When As substituting for S (site 1 of 3) in Ti3InS6 [P-3m1] (1 in 18) is calculated with MS-PBEl, the N(E) within ~0.4 eV of EF is 0.317 states/eV per atom.
We ran DFT (PBEsol) on a neutral vacant europium site (Vac_Eu) in EuRhSi₃ [I4mm, No. 107] (25-atom host supercell) and found that its N(E) within ~0.4 eV of EF is 1.177 states/eV per atom, its spin polarization ratio near the Fermi energy is 66.51 %, its total magnetization of the cell is 26.5 Bohr magnetons and its maximum site-projected spin moment is 6.599 Bohr magnetons.